Compound; Case; Method; Local p-channel spin population (PAW-sphere projection) [electrons]
monoclinic Ga₂O₃; titanium–lithium defect pair (Ti_Ga–Li_Ga), charge 0, spin 1/2, on the Ga site with 4 O at a mean 1.84 Å and the Ga site with 6 O at a mean 2.00 Å, about C1 symmetry, nucleus: O with 2 Ga at 1.89 to 2.01 Å and 1 Li at 1.95 Å, with the most spin; HSE06; 0.674